hydroxylated α-cristobalite SiO$_{2}$(101) (single silanols, 4.9 OH/nm²), C atom (in a molecule with no bond to the surface; bonded to O and 2 C; one of 2 alike) of intact adsorbed 2,2,6,6-tetramethyl-3,5-heptanedione (enol), θ = 0.61 nm⁻² / PBEsol ΔSCF on r2SCAN+rVV10 geometries (remark: not checked against measurements) / core-level C 1s binding-energy shift (relative to C bonded to O and 2 C in gaseous Hthd, 1.32, 1.37 and 1.51 Å from its heavy neighbours): 0.45 eV
bare (0001)-oriented ruthenium surface, C atom (in C6H18N3Si; bonded to 3 H and N; C-N 1.45 Å) of reacted SiH(NMe2)3 (split into C6H18N3Si (on Ru) and H (on Ru)), θ = 0.99 nm⁻² / RPBE ΔSCF on r2SCAN+rVV10 geometries (remark: not checked against measurements; other products may be lower; the hole is probably overscreened in this small cell) / work-function-corrected C 1s BE shift (adsorbate-free surface Φ added) relative to C coordinated to 3 H and one N in tris(dimethylamino)silane (TDMAS) vapor: -0.74 eV
HfO$_{2}$($\bar{1}$11) (monoclinic, hydroxylated, 2.3 terminal OH nm⁻² + 2.3 bridging OH nm⁻²), C atom (bonded to 3 H and Al, and to Hf of the surface; one of 2 alike) of intact adsorbed AlMe3, θ = 0.76 nm⁻² / PBEsol ΔSCF on r2SCAN+rVV10 geometries (remark: not checked against measurements) / ΔBE(C 1s) vs. C bonded to 3 H and Al in AlMe3(g): -1.33 eV
bare Si0.5Ge0.5(100), with buckled dimers (p(2×2)), C atom (bonded to 3 H and C) of intact adsorbed acetic acid, coverage 0.82 per nm² / HSE06 ΔSCF on r2SCAN+rVV10 geometries (remark: not checked against measurements; one random arrangement of the alloy; less sure, as electrons probably drifted into a level that the hole pulls down) / C 1s core-level shift with respect to C bound to 3 H and another C in gaseous AcOH: -0.19 eV
Si(110), with one H on each top Si atom, C atom (in C2H5; bonded to 3 H and C) of reacted C2H4 (turned into C2H5 (with H from the slab, on Si)), coverage 0.80 per nm² / HSE06 ΔSCF on r2SCAN+rVV10 geometries (remark: not checked against measurements; other products may be lower) / C 1s core-level shift with respect to C bound to 2 H and another C in gaseous C$_{2}$H$_{4}$: -1.42 eV
Ir(111) surface with a 1/4 ML (2×2) oxygen overlayer in fcc hollow sites, C atom (in C2H5O; bonded to 2 H, O and C) of reacted Si(OEt)4 (split into C6H15O3Si (on Ir and O) and C2H5O (on Ir)), θ = 0.98 nm⁻² / RPBE ΔSCF on r2SCAN+rVV10 geometries (remark: not checked against measurements; other products may be lower) / core-level C 1s binding-energy shift (relative to C bonded to 2 H, O and C in gaseous Si(OEt)4, after adding the adsorbate-free surface's work function): -1.66 eV
amorphous Al2O3 with 7.2 OH per nm², C atom (bonded to 3 H and C; one of 3 alike) of intact adsorbed AlEt3, coverage 0.90 per nm² / PBEsol ΔSCF on r2SCAN+rVV10 geometries (remark: not checked against measurements; one small patch, and a learned potential made the glass; the surface is metastable, as it has a lower form) / C 1s XPS chemical shift vs. C bonded to 3 H and one C in gaseous triethylaluminium: -1.40 eV